Task: estimate the scalar-relativistic r²SCAN result for the C–F pair (neutral atoms, isolated) (lowest electronic state found, unrestricted calculation).
Answer: expectation value of S² (0.25 Å apart) 3.75, expectation value of S² (0.3 Å apart) 3.75, expectation value of S² (0.35 Å apart) 0.75, expectation value of S² (0.4 Å apart) 0.75, expectation value of S² (0.45 Å apart) 0.75 and expectation value of S² (0.5 Å apart) 0.75

Q: What does scalar-relativistic r²SCAN give for an isolated pair of neutral Kr and Tc atoms (lowest electronic state found, spin-unrestricted)?
A: The expectation value of S² (0.7 Å apart) is 0.76, the expectation value of S² (0.8 Å apart) is 0.75, the expectation value of S² (0.9 Å apart) is 0.75, the expectation value of S² (1 Å apart) is 3.76, the expectation value of S² (1.1 Å apart) is 3.76 and the expectation value of S² (1.2 Å apart) is 0.76.

Task: estimate the scalar-relativistic r²SCAN result for the V–Ba pair (neutral atoms, isolated) (lowest electronic state found, unrestricted calculation).
Answer: expectation value of S² (0.3 Å apart) 0.76, expectation value of S² (0.35 Å apart) 0.75, expectation value of S² (0.4 Å apart) 8.76, expectation value of S² (0.45 Å apart) 0.77, expectation value of S² (0.5 Å apart) 0.76 and expectation value of S² (0.6 Å apart) 0.75

Q: What does scalar-relativistic r²SCAN give for the Be–Re pair (neutral atoms, isolated) (lowest electronic state found, unrestricted calculation)?
A: The expectation value of S² (1 Å apart) is 0.77, the expectation value of S² (1.1 Å apart) is 3.90, the expectation value of S² (1.2 Å apart) is 3.95, the expectation value of S² (1.3 Å apart) is 3.98, the expectation value of S² (1.4 Å apart) is 3.97 and the expectation value of S² (1.5 Å apart) is 3.95.

Q: What does scalar-relativistic r²SCAN give for the Si–Sn pair (neutral atoms, isolated) (lowest electronic state found, unrestricted calculation) (remark: the basis may hold a barely bound electron too tightly)?
A: The expectation value of S² (0.45 Å apart) is 2.00.

Q: What does scalar-relativistic r²SCAN give for the K–La pair (neutral atoms, isolated) (lowest electronic state found, unrestricted calculation)?
A: The expectation value of S² (0.6 Å apart) is 2.01, the expectation value of S² (0.7 Å apart) is 2.00, the expectation value of S² (0.8 Å apart) is 2.01, the expectation value of S² (0.9 Å apart) is 2.01, the expectation value of S² (1 Å apart) is 2.01 and the expectation value of S² (1.1 Å apart) is 6.03.

Q: What does scalar-relativistic r²SCAN give for an isolated neutral W–W atom pair (lowest electronic state found, unrestricted calculation)?
A: The expectation value of S² (1.6 Å apart) is 0.15, the expectation value of S² (1.8 Å apart) is 0.00 and the expectation value of S² (2 Å apart) is 1.58.

Q: What does scalar-relativistic r²SCAN give for an isolated pair of neutral Na and I atoms (lowest electronic state found, spin-unrestricted)?
A: The expectation value of S² (1.1 Å apart) is 0.00, the expectation value of S² (1.2 Å apart) is 0.00, the expectation value of S² (1.3 Å apart) is 0.00, the expectation value of S² (1.4 Å apart) is 0.00, the expectation value of S² (1.5 Å apart) is 0.00 and the expectation value of S² (1.6 Å apart) is 0.00.